DFT results

crystal & symmetry & functional & remark & result \\
\hline
Ti$_{5}$AgAl$_{4}$ & P4/mmm & GGA-PBEsol & without LO-TO splitting & highest Γ-point phonon frequency 323 cm⁻¹ \\
BaPt2Cu2 & I4/mmm & r²SCAN & - & density of electronic states g(E) within roughly 0.2 eV on either side of the Fermi level 0.373 states/eV per atom; unscreened plasma energy averaged over polarisation directions 3.843 eV; bare in-plane plasma frequency ω$_{p}$,ab 3.123 eV; c-axis unscreened plasma energy 4.979 eV; ρ × λ (directional average) 19.02 10⁻¹⁶ Ω m²; product of resistivity and electron mean free path in the ab plane 31.82 10⁻¹⁶ Ω m² \\